Simulation summary

## Nb2SnC MAX phase, single-crystalline, (11-20) top surface, in-plane current with I ⟂ [1-100], specularity parameter p = 0 at all surfaces
r2SCAN + a Boltzmann size-effect model results
remark: not checked against measurements; its bulk resistivity comes from a calculation that missed its lab check
thin-film resistivity at 295 K (5 nm thick): 50.4 μΩ cm
thin-film resistivity at 295 K (10 nm thick): 40.3 μΩ cm
thin-film resistivity at 295 K (20 nm thick): 35.1 μΩ cm